DFT results

Q: What does HSE06 give for Pt6CoSi7 (P4/mmm)?
A: The formation enthalpy is -0.24 eV/atom.

Task: estimate the PBEsol result for CaZrNb$_{2}$O$_{8}$ (I$\bar{4}$m2).
Answer: median optical transition energy E$_{med}$ 7.424 eV